Calculated properties

## Ru5Rh (space group C2/m, monoclinic), (001) biaxial strain, ε = +1.6%
r2SCAN+rVV10 results
calculated Eg: 0.0 eV